DFT results

formula; symmetry; functional; result
C7H13ClN2O5; P21/c; HSE06+D3(BJ); calculated direct gap E_g,dir 6.159 eV
IrSeBr; Pmmn; HSE06+D3(BJ); "calculated direct gap E_g,dir 0.623 eV; direction-averaged hole mass m_h (harmonic mean) 0.246 m0"